Task: estimate the r2SCAN meta-GGA result for RbPbI2Br (space group Pmmm) (3 GPa).
Answer: hole mass (harmonic mean over directions) 0.320 m_e

Task: estimate the DFT (PBEsol) result for In2GeSnO7 (space group Cm).
Answer: hole mass (harmonic mean over directions) 2.140 m_e

Task: estimate the PBEsol+D3(BJ) result for barium chloride (space group Pnma) (remark: doubtful).
Answer: hole mass (harmonic mean over directions) 1.244 m_e

Task: estimate the PW91 result for In2GeSiO7 (space group Cm) (remark: doubtful).
Answer: hole mass (harmonic mean over directions) 2.463 m_e

Task: estimate the DFT (PBE) result for wurtzite silicon carbide (-1.5% (0001) biaxial strain).
Answer: hole mass (harmonic mean over directions) 0.694 m_e, energy relative to the unstrained cell 9.020 meV/atom and mean in-plane stress, positive in tension -9.296 GPa
In the lab, unstrained SiC (phase not stated) shows a hole mass of 1 m_e (mean value).

Task: estimate the DFT (PBE) result for ordered Hf0.5Zr0.5GeO4 (space group I-4) (remark: doubtful).
Answer: hole mass (harmonic mean over directions) 1.421 m_e

Q: What does r2SCAN meta-GGA give for perovskite KZnF3 (space group Pm-3m) (-1.5% uniaxial strain along [001]) (remark: doubtful)?
A: The hole mass (harmonic mean over directions) is 1.128 m_e.

Q: What does rev-vdW-DF2 give for Zr3S2Se4 (space group P-3m1) (same cell size and shape as Sn3S2Se4)?
A: The hole mass (harmonic mean over directions) is 0.270 m_e.

Q: What does DFT (PBEsol) give for ordered Ba0.5Sr0.5HfO3 (space group P4/mmm) (-2% [001] uniaxial strain) (remark: doubtful)?
A: The hole mass (harmonic mean over directions) is 1.209 m_e.

Task: estimate the r2SCAN meta-GGA result for lithium metagermanate (space group Cmc2_1) (remark: doubtful).
Answer: hole mass (harmonic mean over directions) 2.833 m_e

Task: estimate the DFT-LDA result for Sc2Ge2S5 (space group P-3m1).
Answer: hole mass (harmonic mean over directions) 0.603 m_e

Q: What does DFT (PBEsol) give for Ga2AlN3 (space group P3m1) (-1.5% (0001) biaxial strain, out-of-plane dimension fixed)?
A: The hole mass (harmonic mean over directions) is 0.613 m_e, the energy relative to the unstrained cell is 8.040 meV/atom and the mean in-plane stress, positive in tension is -7.810 GPa.

Task: estimate the DFT (PBE) result for ordered SrZr0.25Hf0.75O3 (space group Pmmm) (2 GPa) (remark: doubtful).
Answer: hole mass (harmonic mean over directions) 1.202 m_e

Q: What does DFT (PBE) give for ordered Sn0.5Si0.5O2 (space group Cc) (-1.5% [100] uniaxial strain) (remark: doubtful)?
A: The hole mass (harmonic mean over directions) is 5.715 m_e.

Q: What does LDA+SOC give for WSSe (space group P-6m2) (-1% (0001) biaxial strain)?
A: The hole mass (harmonic mean over directions) is 0.572 m_e.

Q: What does DFT (PBE) give for GaAlSb2 (space group Ima2) (remark: doubtful: the gap is so narrow that the bands may be inverted)?
A: The hole mass (harmonic mean over directions) is 0.053 m_e.

Task: estimate the PBE+D3(BJ) result for ordered Hg0.5Zn0.5S (space group P6_3mc) (+0.75% [1-100] uniaxial strain).
Answer: hole mass (harmonic mean over directions) 0.230 m_e, energy relative to the unstrained cell 0.176 meV/atom and uniaxial stress, positive in tension 0.328 GPa

Q: What does PBE+U give for ordered CuIn0.5Ga0.5O2 (space group P-3m1) (+2.4% [1-100] uniaxial strain) (remark: doubtful)?
A: The hole mass (harmonic mean over directions) is 2.224 m_e.

Task: estimate the r2SCAN meta-GGA result for In2GaPAs2 (space group P3m1).
Answer: hole mass (harmonic mean over directions) 0.094 m_e

Task: estimate the DFT (PBE) result for YScAl2N4 (space group Pmm2) (-2.25% (100) biaxial strain).
Answer: hole mass (harmonic mean over directions) 0.473 m_e, energy relative to the unstrained cell 16.89 meV/atom and mean in-plane stress, positive in tension -11.19 GPa

Q: What does DFT (PBEsol) give for Ca2ZrPbO6 (space group P4/mmm) (remark: doubtful)?
A: The hole mass (harmonic mean over directions) is 0.623 m_e.

Q: What does DFT (PBE) give for ordered Ga0.75Al0.25As (space group Amm2) (-1.5% [001] uniaxial strain)?
A: The hole mass (harmonic mean over directions) is 0.079 m_e, the energy relative to the unstrained cell is 1.272 meV/atom and the uniaxial stress, positive in tension is -1.084 GPa.

Task: estimate the DFT (PBEsol) result for Y2SiGeO7 (space group Cm).
Answer: hole mass (harmonic mean over directions) 2.853 m_e

Q: What does PBEsol+U give for ordered Sr0.5Ca0.5TiO3 (space group Cmcm) (remark: doubtful)?
A: The hole mass (harmonic mean over directions) is 1.613 m_e.

Task: estimate the PBE+U result for AuCuO (space group Cmme).
Answer: hole mass (harmonic mean over directions) 0.396 m_e

Task: estimate the DFT (PBEsol) result for tetragonal calcium titanate (space group I4/mcm) (remark: doubtful).
Answer: hole mass (harmonic mean over directions) 1.873 m_e

Task: estimate the PBEsol+SOC result for a sheet of SnGeSe2.
Answer: hole mass (harmonic mean over directions) 0.142 m_e

Q: What does PBE+D3(BJ) give for ordered In0.5Ga0.5S0.125Se0.875 (space group P3m1) (8 GPa)?
A: The hole mass (harmonic mean over directions) is 0.297 m_e.

Q: What does r2SCAN meta-GGA give for ordered Zr0.25Hf0.75O2 (space group Immm)?
A: The hole mass (harmonic mean over directions) is 1.930 m_e.

Task: estimate the DFT (PBE) result for Na2Si2O5 (space group Ccc2) (-0.5% biaxial strain in the (001) plane) (remark: doubtful).
Answer: hole mass (harmonic mean over directions) 4.004 m_e

Q: What does GFN1-xTB (tight binding) give for HfSi4C5 (space group P3m1) (remark: doubtful)?
A: The hole mass (harmonic mean over directions) is 1.755 m_e.

Task: estimate the WC result for ordered CsTa0.5Nb0.5O3 (space group Fm-3m) (remark: doubtful).
Answer: hole mass (harmonic mean over directions) 0.577 m_e